Ba$_3$MgO$_4$ (#221) by DFT (PBEsol) -> average electron effective mass 0.25 m0